* SnHfGeSiO₈ [#2]: PBEsol (remark: doubtful: it includes the strain energy of another functional's geometry) ΔH_mix relative to Sn₂GeSiO₈ (C2/m) and Hf₂GeSiO₈ (C2/m) 9.249 meV per atom